PBEsol gives tetragonal TiPtO4 (#109) an E_f of -1.83 eV atom⁻¹.

r2SCAN+SOC predicts that tetragonal Mg2ScAu (#99) has an E_f of -0.44 eV atom⁻¹.

r2SCAN+rVV10 gives Cs2SrZnBr6 (Fm-3m) an E_f of -2.04 eV atom⁻¹.

SevenNet-0 (machine-learned potential) gives SrSbAsO6 (P312) an E_f of -1.86 eV atom⁻¹.

MACE-MPA-0 (machine-learned potential) gives cubic CdLaYAl (#216) an E_f of -0.36 eV atom⁻¹.

r2SCAN+D3(BJ)-ATM predicts that Y2Hf2O7 (C2/m) has an E_f of -3.77 eV atom⁻¹.

MS0 predicts that monoclinic ScO2 (#12) (remark: doubtful: it includes the strain energy of another functional's geometry) has an E_f of -3.17 eV atom⁻¹.

PBEsol predicts that tetragonal K2Na2STe (#99) has an E_f of -1.01 eV atom⁻¹.